Relaxed structures from a DFT study of these cases:
- an O vacancy with added N near the interface of amorphous HfO2 on amorphous Al2O3
- an O vacancy near the interface of amorphous HfO2 on amorphous Al2O3

They can include metastable forms and reference structures, such as a clean host or a free molecule. Learned potentials proposed many of the starting structures, and made any amorphous part.

A periodic cell (Al52Hf40NO157, charge +1), relaxed in r2SCAN:
250
Lattice="11 0 0 0 11 0 0 0 23.3476" pbc="T T T"
Al 3.31 7.171 0.019
O 0.763 4.523 0.146
Hf 0.051 6.558 0.254
Hf 1.213 9.507 0.314
Hf 4.707 2.3 0.442
O 2.442 0.173 0.53
O 9.681 3.087 0.503
O 3.755 5.466 0.534
O 7.094 7.273 0.612
Hf 8.182 1.85 0.813
Hf 4.506 10.001 0.977
O 10.021 8.213 1.149
Hf 8.049 8.951 1.092
O 1.752 7.621 1.154
O 4.417 7.844 1.329
O 8.589 10.988 1.484
O 7.478 4.986 1.551
O 0.994 1.94 1.663
Hf 5.357 5.838 1.834
O 6.301 9.838 1.81
O 4.409 1.162 2.016
O 5.066 3.774 1.95
O 10.183 5.629 2.001
Hf 0.069 3.763 2.136
O 0.876 9.871 2.325
O 7.056 1.786 2.617
Hf 2.347 0.736 2.744
O 3.437 9.944 2.676
O 1.647 4.417 3.018
Hf 2.865 8.006 3.057
Hf 10.637 8.382 3.129
O 8.416 9.047 3.17
Hf 8.425 5.26 3.279
O 3.887 6.297 3.318
Hf 7.359 10.911 3.361
O 9.527 3.47 3.499
O 6.593 6.464 3.469
Hf 5.27 2.652 3.653
O 1.133 7.204 3.654
O 3.458 1.851 4.126
O 9.371 6.961 4.152
O 7.077 3.994 4.329
O 1.231 0.886 4.416
O 8.933 0.59 4.477
O 4.482 4.24 4.616
Hf 2.574 5.171 4.576
Hf 7.408 7.931 4.708
O 6.335 9.767 4.73
O 10.71 9.198 4.945
Hf 8.357 2.539 5.031
O 3.123 8.506 4.975
O 6.419 1.577 5.139
Hf 10.73 0.139 5.437
O 1.871 3.519 5.54
Hf 5.652 5.566 5.666
O 7.676 6.089 5.806
O 5.683 7.595 5.81
O 1.22 6.051 5.961
Hf 10.402 7.155 6.031
Hf 4.584 9.297 5.969
O 4.146 0.28 6.051
Hf 2.6 1.649 6.076
O 9.952 5.043 6.08
O 10.257 2.124 6.174
O 8.549 8.589 6.205
O 3.74 5.895 6.467
O 1.382 0.037 6.792
O 8.027 3.156 6.913
Hf 0.55 4.099 6.937
O 4.316 2.829 7.017
Hf 5.613 1.254 7.154
O 0.786 8.243 7.215
O 9.842 10.648 7.369
O 7.667 0.803 7.488
Hf 8.348 5.093 7.485
Hf 2.414 7.036 7.521
Hf 7.866 9.819 7.549
O 6.199 5.021 7.554
O 5.824 10.093 7.669
O 1.563 2.432 7.812
O 9.544 6.877 7.84
O 3.636 8.714 7.768
Hf 9.356 1.788 8.061
O 1.417 5.356 8.302
Hf 0.576 9.96 8.28
O 10.026 3.788 8.402
O 3.83 0.772 8.63
Hf 4.868 4.009 8.689
O 5.969 2.329 8.941
O 10.958 0.81 9.347
O 8.338 9.203 9.335
Hf 4.268 9.912 9.34
O 8.33 5.451 9.544
O 4.132 5.813 9.546
Hf 2.201 1.664 9.573
O 3.112 3.523 9.658
O 2.174 7.368 9.706
O 2.083 10.324 9.678
Hf 9.39 7.3 9.824
O 10.926 8.707 9.849
O 8.769 2.157 9.959
O 5.754 8.392 9.998
Hf 2.094 5.263 10.15
O 5.854 10.892 10.389
Hf 9.552 3.986 10.478
O 0.742 3.792 10.558
O 5.612 3.927 10.839
Hf 5.655 1.839 10.89
O 10.546 6.04 10.942
Hf 4.539 7.174 10.937
Hf 7.246 9.578 11.053
O 3.747 1.511 11.209
Hf 1.545 8.907 11.152
O 3.62 8.997 11.184
Hf 10.226 0.748 11.273
O 8.325 7.811 11.46
O 1.303 1.42 11.562
O 8.285 0.205 11.762
O 10.132 2.604 12.036
O 8.285 4.443 12.052
Al 6.547 4.708 12.067
N 2.61 6.257 12.104
O 6.088 6.454 12.078
O 0.058 10.024 12.114
Al 0.84 3.135 12.209
O 1.36 7.205 12.543
Al 2.792 1.217 12.704
O 6.564 2.074 12.692
Al 10.726 6.14 12.695
Al 7.497 7.304 12.982
O 6.843 9.069 12.999
O 0.475 4.65 13.18
Al 8.212 1.333 13.307
O 2.235 2.908 13.339
O 2.188 10.508 13.254
O 9.111 6.342 13.539
O 4.337 0.656 13.61
O 9.899 0.7 13.673
O 6.626 4.564 13.863
Al 2.94 6.566 13.877
Al 0.415 10.655 13.89
Al 8.42 4.527 13.978
O 3.588 8.214 14.082
Al 5.709 1.553 14.191
O 8.719 2.8 14.286
Al 3.642 10.056 14.272
O 7.108 0.484 14.522
O 4.464 5.87 14.506
Al 1.514 4.037 14.695
O 6.813 7.272 14.746
Al 6.905 9.733 14.653
O 0.904 1.188 14.934
Al 10.27 2.082 14.957
O 1.955 5.802 15.126
Al 5.008 7.595 15.074
Al 5.462 4.59 15.165
O 10.908 9.58 15.195
O 5.263 9.515 15.303
O 5.283 2.787 15.402
O 10.881 3.747 15.456
O 8.279 9.162 15.607
O 8.456 5.182 15.791
O 3.164 10.846 15.787
Al 8.255 7.286 15.902
O 2.469 3.197 15.991
Al 2.245 1.348 16.058
O 10.022 7.052 16.207
O 9.663 1.176 16.337
Al 9.342 10.392 16.381
Al 10.264 5.152 16.461
Al 0.095 8.43 16.511
O 4.399 7.347 16.7
O 5.892 4.883 16.9
Al 2.248 6.223 16.879
Al 4.391 10.318 17.036
Al 5.546 2.395 17.186
O 1.667 7.905 17.161
O 5.362 0.724 17.38
O 7.287 2.842 17.378
Al 7.68 4.655 17.353
O 0.72 5.497 17.399
O 7.411 7.162 17.496
Al 8.542 1.636 17.588
O 10.385 9.671 17.634
O 8.05 10.952 17.634
O 2.517 1.551 17.765
Al 2.568 3.382 17.799
Al 5.675 7.631 17.85
O 3.22 5.179 17.927
O 9.579 4.37 17.95
O 5.553 9.343 18.058
O 2.982 10.076 18.198
O 4.435 3.167 18.418
Al 4.94 4.984 18.474
Al 2.151 8.66 18.693
Al 6.895 10.258 18.727
O 1.184 3.543 18.957
Al 0.167 5.047 19.071
O 7.632 5.126 19.096
O 9.166 2.046 19.155
O 5.367 6.588 19.199
Al 10.718 10.368 19.243
Al 2.711 0.507 19.264
Al 8.039 6.964 19.3
O 9.761 6.874 19.522
O 7.663 8.847 19.525
O 0.879 0.628 19.554
Al 8.83 3.834 19.603
O 0.714 8.987 19.682
O 3.1 7.917 19.938
O 1.147 6.262 19.97
O 6.734 0.433 20.113
Al 1.017 2.3 20.201
O 2.769 1.994 20.299
O 5.371 4.44 20.275
Al 3.994 3.215 20.401
O 9.472 10.768 20.399
Al 0.036 7.563 20.472
O 3.809 10.648 20.538
Al 8.294 1.279 20.552
O 10.277 4.243 20.552
Al 2.717 6.315 20.786
O 7.857 3.042 20.877
Al 5.743 6.096 20.999
O 7.301 6.973 21.044
O 3.004 4.539 21.129
Al 4.008 8.893 21.142
Al 7.268 8.717 21.237
Al 5.307 0.317 21.268
O 5.089 2.246 21.423
O 5.686 9.382 21.554
Al 6.4 3.492 21.652
O 4.343 6.976 21.727
O 0.494 2.426 21.906
Al 9.565 10.627 22.148
O 0.087 8.118 22.178
O 8.505 1.015 22.323
Al 10.389 3.883 22.353
O 6.386 5.099 22.42
O 1.947 6.361 22.423
O 8.405 9.317 22.452
O 9.453 5.561 22.714
O 3.128 8.98 22.768
Al 2.515 4.576 22.902
O 0.103 10.976 22.885
O 5.185 0.404 23.046
O 2.841 2.812 23.231
Al 1.363 1.56 23.274
O 6.637 2.73 23.305
Al 7.777 5.764 23.298

A periodic cell (Al52Hf40NO157, charge +1), relaxed in r2SCAN:
250
Lattice="11 0 0 0 11 0 0 0 23.3476" pbc="T T T"
Al 3.317 7.151 0.061
O 0.753 4.493 0.156
Hf 0.061 6.533 0.28
Hf 1.204 9.477 0.327
Hf 4.692 2.228 0.426
O 9.668 3.068 0.513
O 2.439 0.136 0.568
O 3.767 5.435 0.555
O 7.101 7.238 0.634
Hf 8.171 1.819 0.793
Hf 4.494 9.969 1.049
Hf 8.053 8.926 1.071
O 1.76 7.61 1.227
O 10.027 8.192 1.163
O 4.417 7.811 1.385
O 8.601 10.96 1.469
O 7.487 4.962 1.598
O 0.972 1.897 1.681
Hf 5.382 5.768 1.831
O 6.317 9.81 1.808
O 5.069 3.693 1.935
O 4.419 1.07 2.022
O 10.19 5.589 2.025
Hf 0.056 3.721 2.129
O 0.839 9.925 2.32
O 7.072 1.736 2.604
Hf 2.325 0.682 2.763
O 3.423 9.868 2.807
O 1.679 4.369 2.962
Hf 10.627 8.45 3.137
Hf 2.889 7.926 3.168
O 8.444 9.037 3.167
Hf 8.479 5.26 3.337
O 3.912 6.219 3.337
Hf 7.394 10.876 3.368
O 9.562 3.458 3.549
O 6.597 6.425 3.502
Hf 5.302 2.54 3.623
O 1.108 7.28 3.716
O 3.456 1.819 4.115
O 9.443 6.99 4.153
O 7.106 3.938 4.337
O 8.98 0.531 4.486
O 1.276 0.786 4.472
O 4.576 4.155 4.539
Hf 2.67 4.944 4.521
Hf 7.493 7.917 4.728
O 6.306 9.689 4.658
O 10.749 9.169 5.019
O 6.475 1.503 5.139
Hf 8.41 2.484 5.051
O 3.22 8.176 5.235
Hf 10.76 0.106 5.525
O 1.837 3.424 5.541
Hf 5.838 5.489 5.507
O 7.849 5.999 5.662
O 1.454 6.002 5.904
O 5.787 7.504 5.874
O 4.174 0.199 6.036
Hf 10.62 7.191 6.041
Hf 4.712 9.26 6.012
Hf 2.629 1.575 6.093
O 10.158 5.122 6.13
O 10.299 2.061 6.178
O 8.531 8.641 6.229
O 3.947 5.506 6.55
O 4.32 2.757 6.835
O 1.437 0 6.88
O 8.17 3.194 6.892
Hf 0.706 4.172 7.038
Hf 5.66 1.226 7.175
Hf 2.741 6.975 7.282
O 1 8.183 7.28
O 6.391 5.024 7.443
O 9.938 10.611 7.439
O 7.748 0.834 7.535
Hf 8.503 5.139 7.466
Hf 7.974 9.844 7.64
O 5.914 10.093 7.621
O 1.617 2.455 7.847
O 9.651 6.989 7.832
O 3.743 8.676 7.882
Hf 9.457 1.823 8.085
Hf 4.791 4.155 8.283
O 10.121 3.849 8.412
O 1.562 5.55 8.352
Hf 0.686 9.888 8.389
O 3.91 0.814 8.617
O 5.957 2.52 8.781
O 4.051 6.042 9.164
O 0.012 0.812 9.381
O 8.542 9.311 9.43
Hf 4.346 9.982 9.416
O 8.41 5.541 9.507
Hf 2.187 1.597 9.61
O 3.318 3.444 9.566
O 2.154 10.39 9.739
Hf 9.491 7.347 9.884
O 8.874 2.221 9.977
O 0.236 8.533 9.974
O 5.879 8.525 9.977
Hf 2.282 5.059 10.16
O 5.923 0.057 10.342
O 0.842 3.753 10.521
Hf 9.553 4.104 10.533
Hf 5.501 2.052 10.735
O 5.543 4.103 10.8
Hf 4.618 7.17 10.792
O 2.316 7.002 10.874
O 10.475 6.027 11.065
O 3.686 9.003 11.144
Hf 7.283 9.676 11.069
O 3.668 1.493 11.219
Hf 10.179 0.903 11.299
O 8.401 7.909 11.491
O 1.255 1.467 11.617
Hf 1.543 8.969 11.564
O 8.255 0.329 11.765
N 3.072 6.112 11.901
O 8.209 4.457 12.031
O 6.147 6.542 12.009
O 10.16 2.77 12.1
Al 6.482 4.785 12.064
O 10.935 10.145 12.11
Al 0.866 3.228 12.239
O 6.399 2.105 12.598
Al 2.717 1.252 12.731
Al 10.71 6.298 12.818
Al 7.483 7.371 12.965
O 0.998 7.546 13.018
O 6.833 9.137 12.981
O 0.603 4.796 13.143
O 2.097 10.452 13.198
Al 8.075 1.383 13.294
O 2.248 2.959 13.354
O 9.019 6.355 13.573
O 4.189 0.676 13.654
O 9.796 0.787 13.664
Al 2.644 6.677 13.69
O 6.539 4.619 13.85
Al 0.28 10.71 13.888
Al 8.325 4.575 13.979
O 3.485 8.248 14.002
Al 5.582 1.601 14.123
O 8.592 2.842 14.275
Al 3.556 10.054 14.284
O 4.312 5.892 14.411
O 6.972 0.525 14.481
Al 1.493 4.105 14.701
O 6.716 7.318 14.719
Al 6.804 9.76 14.652
O 0.849 1.228 14.867
Al 10.179 2.144 14.912
Al 4.867 7.556 14.991
Al 5.324 4.639 15.109
O 1.912 5.848 15.122
O 10.784 9.665 15.22
O 5.15 9.529 15.277
O 5.181 2.828 15.355
O 10.805 3.814 15.372
O 8.188 9.194 15.601
O 8.39 5.21 15.793
O 3.019 10.811 15.792
Al 8.177 7.306 15.868
O 2.378 3.207 16.003
Al 2.159 1.354 16.051
O 9.954 7.086 16.197
O 9.611 1.216 16.309
Al 9.294 10.415 16.354
Al 10.21 5.19 16.452
Al 0.034 8.459 16.498
O 4.302 7.345 16.658
O 5.802 4.898 16.864
Al 2.225 6.259 16.851
Al 4.319 10.313 17.004
Al 5.471 2.414 17.13
O 1.6 7.932 17.164
O 5.26 0.744 17.314
O 7.214 2.856 17.344
Al 7.593 4.668 17.321
O 0.678 5.519 17.39
O 7.344 7.159 17.474
Al 8.476 1.657 17.553
O 10.32 9.691 17.635
O 7.984 10.976 17.601
O 2.449 1.551 17.76
Al 2.509 3.391 17.8
Al 5.599 7.62 17.801
O 9.546 4.375 17.94
O 3.159 5.188 17.927
O 5.513 9.341 18.017
O 2.949 10.067 18.217
O 4.384 3.173 18.413
Al 4.877 4.986 18.456
Al 2.1 8.658 18.705
Al 6.862 10.239 18.699
O 1.14 3.548 18.968
O 9.102 2.043 19.126
Al 0.118 5.051 19.059
O 7.577 5.12 19.068
O 5.306 6.588 19.177
Al 10.677 10.369 19.233
Al 2.671 0.503 19.261
Al 7.998 6.959 19.263
O 9.72 6.853 19.523
O 7.654 8.847 19.494
O 0.84 0.623 19.567
Al 8.783 3.829 19.58
O 0.655 8.978 19.688
O 1.096 6.235 20.016
O 3.036 7.908 19.968
O 6.69 0.417 20.095
Al 0.985 2.298 20.204
O 2.739 1.989 20.294
O 5.338 4.433 20.287
Al 3.966 3.206 20.399
O 9.434 10.77 20.39
Al 8.25 1.27 20.527
Al 10.991 7.548 20.481
O 10.227 4.216 20.554
O 3.755 10.633 20.563
Al 2.677 6.301 20.814
O 7.811 3.029 20.863
Al 5.718 6.09 20.989
O 7.266 6.97 21.008
O 2.975 4.522 21.153
Al 7.254 8.711 21.202
Al 3.975 8.874 21.157
Al 5.274 0.279 21.262
O 5.049 2.228 21.444
O 5.666 9.358 21.511
Al 6.367 3.485 21.654
O 4.32 6.959 21.739
O 0.478 2.41 21.919
Al 9.555 10.622 22.133
O 0.09 8.088 22.199
O 8.486 1.004 22.307
Al 10.376 3.867 22.348
O 6.387 5.092 22.432
O 8.395 9.299 22.434
O 1.946 6.345 22.476
O 9.455 5.547 22.739
O 3.132 8.954 22.813
Al 2.512 4.547 22.926
O 0.104 10.95 22.874
O 5.162 0.334 23.049
Al 1.346 1.526 23.284
O 6.616 2.701 23.302
O 2.824 2.776 23.257
Al 7.783 5.722 23.334

A periodic cell (Al52Hf40NO157, charge +2, net moment 1 μB), relaxed in r2SCAN:
250
Lattice="11 0 0 0 11 0 0 0 23.3476" pbc="T T T"
Al 3.322 7.161 0.032
O 0.76 4.498 0.147
Hf 0.057 6.535 0.274
Hf 1.224 9.483 0.297
Hf 4.704 2.245 0.428
O 9.676 3.071 0.501
O 3.768 5.452 0.546
O 2.46 0.142 0.564
O 7.078 7.249 0.612
Hf 8.183 1.826 0.789
Hf 4.491 9.989 1.035
Hf 8.038 8.929 1.071
O 1.787 7.621 1.171
O 10.009 8.185 1.151
O 4.412 7.84 1.358
O 7.48 4.974 1.547
O 8.6 10.969 1.476
O 0.976 1.898 1.669
Hf 5.374 5.8 1.817
O 6.309 9.827 1.801
O 5.073 3.728 1.93
O 4.42 1.105 2.027
O 10.181 5.586 2.001
Hf 0.058 3.722 2.121
O 0.867 9.899 2.3
O 7.07 1.773 2.6
Hf 2.334 0.708 2.763
O 3.449 9.9 2.814
O 1.686 4.376 2.927
Hf 2.851 7.96 3.079
Hf 10.609 8.462 3.12
O 8.412 9.044 3.157
Hf 8.451 5.257 3.268
O 3.891 6.273 3.319
Hf 7.391 10.908 3.341
O 9.546 3.467 3.523
O 6.592 6.434 3.482
Hf 5.281 2.59 3.621
O 1.088 7.273 3.596
O 3.442 1.863 4.116
O 9.373 6.978 4.131
O 1.251 0.847 4.449
O 7.107 3.999 4.352
O 8.95 0.58 4.476
Hf 2.626 5.024 4.499
O 4.535 4.188 4.561
Hf 7.409 7.931 4.691
O 6.301 9.755 4.665
Hf 8.385 2.534 5.046
O 10.703 9.214 4.963
O 6.444 1.57 5.137
O 3.078 8.292 5.2
Hf 10.736 0.145 5.479
O 1.822 3.487 5.535
Hf 5.723 5.528 5.59
O 1.24 6.052 5.783
O 7.732 6.118 5.801
O 5.679 7.577 5.787
Hf 4.653 9.336 5.945
O 4.156 0.285 6.019
Hf 10.358 7.198 6.03
Hf 2.606 1.653 6.102
O 10.003 5.098 6.146
O 10.254 2.109 6.171
O 8.528 8.644 6.182
O 3.79 5.763 6.383
O 1.406 0.053 6.847
O 8.069 3.182 6.926
O 4.335 2.841 6.983
Hf 0.627 4.212 6.985
Hf 2.531 7.182 6.997
Hf 5.641 1.287 7.129
O 0.764 8.256 7.198
O 9.876 10.647 7.404
O 7.701 0.818 7.498
O 6.234 5.037 7.511
Hf 8.37 5.126 7.506
Hf 7.909 9.84 7.587
O 5.845 10.102 7.594
O 1.566 2.499 7.822
O 3.647 8.736 7.786
O 9.507 6.962 7.857
Hf 9.399 1.82 8.064
O 1.52 5.629 8.236
Hf 0.603 9.945 8.33
O 10.084 3.833 8.411
O 3.827 0.818 8.586
Hf 4.904 4.051 8.666
O 5.989 2.362 8.905
Hf 4.298 9.994 9.321
O 10.996 0.827 9.361
O 8.453 9.292 9.385
O 8.355 5.484 9.549
Hf 2.214 1.717 9.573
O 3.143 3.565 9.611
O 4.203 5.841 9.587
O 2.131 10.355 9.718
Hf 9.454 7.357 9.85
O 5.822 8.431 9.888
O 0.098 8.64 9.902
O 8.819 2.187 9.97
Hf 2.159 5.349 10.064
O 2.452 7.4 10.329
O 5.931 10.941 10.291
O 0.805 3.878 10.546
Hf 9.575 4.049 10.486
O 5.652 3.939 10.806
Hf 5.69 1.873 10.869
Hf 4.605 7.323 10.872
O 10.504 6.046 10.988
Hf 7.29 9.637 11.057
O 3.78 1.533 11.197
Hf 10.213 0.836 11.276
Hf 1.675 9.088 11.305
O 3.807 9.214 11.252
O 8.335 7.85 11.457
O 1.327 1.477 11.559
O 8.269 0.27 11.766
O 10.177 2.683 12.042
Al 6.536 4.756 12.047
O 8.274 4.46 12.054
O 6.077 6.499 12.062
O 0.012 10.097 12.106
Al 0.876 3.216 12.195
N 2.19 6.151 12.291
Al 2.795 1.269 12.691
O 6.52 2.067 12.707
Al 10.632 6.154 12.739
O 1.218 7.203 12.702
Al 7.478 7.337 12.97
O 6.84 9.104 12.981
O 0.447 4.682 13.229
O 2.172 10.453 13.166
Al 8.162 1.34 13.334
O 2.26 2.976 13.329
O 9.037 6.366 13.563
O 4.263 0.687 13.65
O 9.86 0.732 13.672
O 6.585 4.584 13.842
Al 0.367 10.673 13.874
Al 8.368 4.531 13.982
Al 2.893 6.56 13.979
O 3.563 8.191 14.018
Al 5.664 1.555 14.208
Al 3.618 10.046 14.245
O 8.683 2.811 14.288
O 7.067 0.485 14.535
O 4.435 5.87 14.489
Al 1.498 4.016 14.732
O 6.786 7.295 14.73
Al 6.883 9.731 14.654
O 0.91 1.196 14.87
Al 10.245 2.09 14.943
Al 4.997 7.599 15.052
Al 5.437 4.595 15.16
O 1.934 5.768 15.2
O 10.893 9.584 15.18
O 5.22 9.51 15.252
O 5.254 2.81 15.391
O 10.86 3.734 15.472
O 8.262 9.157 15.598
O 8.424 5.18 15.787
O 3.076 10.762 15.772
Al 8.243 7.271 15.881
O 2.446 3.159 16.007
Al 2.22 1.305 16.055
O 10.015 7.041 16.185
O 9.658 1.17 16.327
Al 9.323 10.387 16.375
Al 10.23 5.137 16.473
Al 0.082 8.425 16.497
O 4.402 7.361 16.679
O 5.863 4.882 16.898
Al 2.188 6.192 16.94
Al 4.356 10.282 17.014
Al 5.514 2.389 17.167
O 1.646 7.888 17.169
O 5.291 0.721 17.266
O 7.255 2.827 17.372
Al 7.651 4.643 17.353
O 0.662 5.487 17.441
O 7.41 7.137 17.486
Al 8.526 1.633 17.574
O 10.371 9.661 17.621
O 8.03 10.947 17.619
O 2.481 1.508 17.764
Al 2.546 3.34 17.817
Al 5.675 7.618 17.838
O 9.527 4.335 17.938
O 3.191 5.16 17.953
O 5.565 9.34 18.029
O 2.979 10.045 18.208
O 4.412 3.146 18.416
Al 4.917 4.969 18.478
Al 2.136 8.638 18.703
Al 6.916 10.214 18.728
O 1.155 3.52 18.966
O 9.15 2.019 19.146
Al 0.133 5.031 19.106
O 7.603 5.105 19.102
O 5.356 6.578 19.193
Al 10.705 10.344 19.235
Al 2.698 0.477 19.269
Al 8.039 6.927 19.295
O 9.762 6.817 19.529
O 7.682 8.807 19.515
O 0.868 0.594 19.57
Al 8.799 3.802 19.596
O 0.688 8.955 19.677
O 1.135 6.227 20.006
O 3.078 7.891 19.953
O 6.721 0.405 20.096
Al 1.002 2.27 20.204
O 2.757 1.974 20.29
O 5.35 4.42 20.277
Al 3.978 3.194 20.41
O 9.456 10.739 20.386
Al 8.279 1.251 20.538
Al 0.026 7.535 20.484
O 3.791 10.624 20.547
O 10.241 4.21 20.557
Al 2.709 6.29 20.809
O 7.825 3.005 20.863
Al 5.738 6.077 20.994
O 7.303 6.946 21.048
Al 4.005 8.868 21.145
O 2.995 4.514 21.153
Al 7.274 8.69 21.225
Al 5.3 0.276 21.264
O 5.069 2.217 21.435
O 5.691 9.355 21.512
Al 6.382 3.469 21.648
O 4.343 6.956 21.735
O 0.493 2.408 21.912
Al 9.577 10.606 22.133
O 0.1 8.1 22.19
O 8.511 0.991 22.309
Al 10.392 3.865 22.349
O 6.382 5.075 22.419
O 8.41 9.296 22.442
O 1.952 6.343 22.454
O 9.462 5.556 22.72
O 3.143 8.967 22.778
Al 2.518 4.553 22.924
O 0.122 10.959 22.865
O 5.175 0.346 23.048
Al 1.361 1.531 23.279
O 6.628 2.697 23.296
O 2.837 2.782 23.251
Al 7.778 5.749 23.283
